Simulation summary

1. zirconium titanium molybdenum germanide ZrTi3Mo4Ge4 (space group Pm, monoclinic): LDA (remark: doubtful: it includes the strain energy of another functional's geometry) enthalpy of mixing ΔH_mix from the Pnma end members ZrMoGe and TiMoGe 10.43 meV/atom
2. ZrTiMo2Ge2 (space group Pmn21): mBEEF (remark: doubtful: it includes the strain energy of another functional's geometry) enthalpy of mixing ΔH_mix from the Pnma end members ZrMoGe and TiMoGe 12.09 meV/atom